Simulation summary

DFT-r2SCAN predicts that the fcc Cu(111)/hcp Ru(0001) interface with 6.8 Cl atoms/nm² (lower crystal first, 13:12 ratio of surface cells, max. strain 1.4%, 16° between close-packed directions of adjacent crystals) (remark: an idealized interface) has a Bader charge per area on the Cl (positive = electron loss) of -4.0 e/nm².

CCSD(T)//ωB97X-D3(BJ) predicts that gas-phase negative ion formation via e⁻ + PbF₃ → PbF₂ + F⁻ (remark: not checked against measurements) has a thermochemical threshold E_th(0 K) of -2.03 eV.

ωB97M-V//r2SCAN+rVV10 predicts that the reaction InH3* → In vacancy + InH3(g) at a top In atom (originally bonded to 3 O and 3 F) on In₂O₃(111) (bixbyite, Ia-3, fluorinated surface, 3.4 F/nm²) (lateral cell area of 1.78 nm²) (remark: not checked against measurements; a state may be metastable) has an E_des(etch product) of 2.85 eV.

r2SCAN-D4//ωB97X-D3(BJ) gives the gas-phase ion-pair formation e⁻ + TiF4(PH3) → TiF3(PH3)⁺ + F⁻ + e⁻ (remark: not checked against measurements) a thermochemical threshold E_th(0 K) of 9.54 eV.

HSE06+rVV10 on r2SCAN+rVV10 geometries predicts that one Mg atom on free-standing pristine monolayer 1H-MoTe2 (remark: the same calculation in r2SCAN+rVV10 missed its lab check) has a depth of the deepest binding site below the free-atom energy (positive if bound) of 0.38 eV and a penetration transition-state energy vs. free atom of 1.36 eV.

HSE06 on r2SCAN geometries predicts that the intrinsic stacking fault (ISF) on (111) in InAs (F4̄3m) (2×10²⁰ h⁺/cm³ in the valence band) (remark: not checked against measurements; the cell has little or no gap) has a fault energy per unit area of 26.2 mJ/m².

r2SCAN-D4/SMD//B3LYP-D4 predicts that the oxidative attack of H₂O₂ on the Si–Ge bond of the SiH(GeH₃)(OH)–GeH₃ cluster model of SiGe in water (3 additional explicit water molecules, 1 M etchant, stepwise oxidation) (remark: this method missed its lab check; in ωB97M-V/SMD it lies below a neighboring minimum, so is no barrier from that side) has a Gibbs free energy difference ΔG at 25 °C of transition state 1 (Si-O formation accompanied by H transfer) with respect to the sum of the isolated reactants of 57.8 kJ/mol and a Gibbs free energy of the second transition state (H transfer) relative to the separated reactants at 25 °C of 48.4 kJ/mol.

DFT-HSE06 predicts that N replacing O (NO) in wurtzite BeO (P6₃mc) (remark: a charge may not be stable; the carriers may be the host's own; not checked against measurements) has a maximum stable charge state of 4 e.

DFT-HSE06 predicts that a silicon dangling bond with two O back-bonds and one Si back-bond near the SiO₂/Si(110) interface (1.4 Å into the amorphous SiO2 from interface 1, total charge 0, reaction: Si• + NH3 → Si-NH2 + H) (remark: one path at one site in one model; the released atom ends up bonded, not free; an end point may not be fully relaxed; the path dips below its end; not checked against measurements) has a total-energy change from initial to final state of -0.47 eV.

r2SCAN+rVV10 gives a free-standing (001) film of 6 cation layers cut from monoclinic (P21/c) Hf0.5Zr0.5O2 (Hf and Zr in alternate planes, with 1 NH3 taken up on each face per 27 Å² cell) (remark: not checked against measurements; sensitive to the arrangement of H) a ⟨d(OH–cation)⟩ for OH shared by 2 cations (higher-vacuum-level surface) of 2.16 Å and an average Bader charge of OH bonded to 2 cations on the surface with the higher vacuum level of -0.71 e.

r2SCAN ΔSCF on r2SCAN+rVV10 geometries gives a surface Ti atom (bonded to 5 N, and to C of the adsorbate; 0.1 Å below the adsorbate-free surface's top heavy atom) beside intact adsorbed GaMe3 on clean TiN(100) slab (adsorbed at a surface density of 0.86 × 10¹⁴ per cm²) (remark: its lab check passed, but had no case like this) a XPS chemical shift of Ti 2p3/2 from the substrate component of 0.08 eV, an initial-state part of BE(Ti 2p3/2) − BE(substrate Ti 2p3/2) of 0.18 eV and a final-state contribution to the Ti 2p3/2 core-level shift relative to the substrate peak of -0.10 eV.

r2SCAN on HSE06 geometries gives interstitial Co in diamond cubic Si (Fd-3m) (charge +1, spin 1, about Td symmetry, nucleus: Si with 4 Si at 2.35 to 2.36 Å, 4.78 Å from the atom with the most spin, mean of 4 alike) a Voronoi spin population of the atom of -0.002 electrons.